compound & space group & system & theory & result \\
\hline
CdNi2Sc6(100) & No. 71 & spin-restricted & DFT-r2SCAN & surface energy per unit area 1.29 J/m^2 \\
FeLiF3 & No. 36 & - & r2SCAN+U & ρ_calc 3.57 g cm⁻³; E_hull (compound itself excluded from the hull) 24 meV atom⁻¹ \\
LaC & No. 2 & - & DFT-r2SCAN & hyperbolic bandwidth 0.00 eV; CIELAB chroma C*_ab 21; lightness L* 72; a* (+ red, − green) -1; b* component in CIE L*a*b* color space 21.3; lowest plasma energy ħω_p over all polarisations 2.39 eV \\
In4Se3S & No. 186 & - & r2SCAN+rVV10 & largest eigenvalue of κ_lat (r2SCAN, phonon BTE, T = 300 K) 11.09 W/m·K \\